{"formula": "CuAlCr4S8", "sg": "I-4m2", "case": "Sb(S) (next to 3 Cr and 1 Cu), on 1 of 16 sublattice sites", "xc": "SevenNet-0 (machine-learned potential)", "substitution energy [eV]": 2.3}
{"formula": "HfSSe", "sg": "P3m1", "case": "P(S), +1.5% biaxial strain in the (0001) plane, 1/9 doping", "xc": "PET-OMat-S+D3(BJ) (machine-learned potential)", "substitution energy [eV]": 2.4}